Simulation summary

silver nitrate (space group R3m)
functional: GW (G0W0 from PBE)
calculated direct band gap: 4.439 eV

Li2TaNbO6 (space group R3), [1-100]–[11-20] shear strain: +4.5%
functional: GGA-PBE
calculated direct band gap: 3.463 eV

sphalerite (zinc sulfide)
functional: PBE+D3(BJ)
calculated direct band gap: 2.171 eV
lab value: band gap = 3.68 eV (zincblende, 300 K)

Hf2ZrSnO8 (space group P1), +0.8% uniaxial strain along [001]
functional: HSE06@PBE
calculated direct band gap: 5.329 eV

CdZnAl4O8 (space group F-43m), uniaxially strained by +4.5% along [110], zero transverse strain
functional: GGA-PBE
calculated direct band gap: 2.674 eV

HfZrTi2O8 (space group P2)
functional: r2SCAN0
calculated direct band gap: 5.442 eV

SnSi4C5 (space group P3m1), +1.5% biaxial strain parallel to (0001), zero out-of-plane strain
functional: DFT-LDA
calculated direct band gap: 2.432 eV

Zr2GeSiO8 (space group Pm)
functional: GGA-PBEsol
calculated direct band gap: 2.318 eV

KNa2CuO2 (space group I4mm)
functional: HSE
calculated direct band gap: 3.709 eV

Ba3Al2TiO8 (space group Cm)
functional: r²SCAN
calculated direct band gap: 2.812 eV

Rb2WO4 (space group C2/m), +0.75% biaxial strain in the (001) plane
functional: GGA-PBEsol
calculated direct band gap: 4.712 eV

hafnium oxide (space group P42/nmc)
functional: r2SCAN+SOC
calculated direct band gap: 5.344 eV
lab value: HfO2 (phase not stated): smallest direct gap = 5.9 eV

Li2TiWO6 (space group R3), pressure: 6 GPa
functional: MS2
calculated direct band gap: 3.928 eV

RbKCa2F6 (space group Fm-3m), +2% uniaxial strain along [001]
functional: AM05
calculated direct band gap: 6.428 eV

Al3As2Sb (space group Imm2)
functional: GGA-PBE
calculated direct band gap: 1.146 eV

SnCdO2 (space group P4mm)
functional: HSE06@PBE
calculated direct band gap: 1.430 eV